First-principles data

| Crystal | Case | Theory | Remark | Result |
|---|---|---|---|---|
| the aqueous cleavage of the Si-Si bond of Si(SiH3)F2-SiH3 (a cluster model of silicon) by water | 6 further explicit waters, in pure water, associative path | PBE0-D3(BJ)/SMD//B3LYP-D4 | this method missed its lab check; in ωB97M-V/SMD it lies below a neighboring minimum, so is no barrier from that side | Gibbs energy of the third transition state relative to the separated reactants (2 H transfers, 25 °C) 56.5 kJ/mol |
| germanium-silicon bond oxidation by an aqueous etchant of H2O2 plus NH3 in the Ge(SiH3)(OH)2-SiH3 cluster used to model SiGe | 3 additional explicit water molecules, 1 M preassociated etchant, stepwise oxidation | r²SCAN-D4/SMD//B3LYP-D4 | this method missed its lab check | Gibbs energy of the third transition state relative to the separated reactants (Ge-O forms, O-O breaks and H transfer, 25 °C) 35.3 kJ/mol |